DFT results

| Compound | Symmetry | Case | Functional | Result |
|---|---|---|---|---|
| Pb3SSeTe | P3m1 | (11-20) surface, 4.3 Å film | LDA | average nearest-neighbor distance 2.757 Å; slab thickness d between the centres of the outermost atoms 2.276 Å; minimum distance between any two atoms 2.666 Å |
| (110) chalcopyrite copper gallium selenide surface | - | 4.0 Å film | PET-MAD-S 1.6+D3(BJ) (machine-learned potential) | surface energy per unit area 0.51 J m⁻² |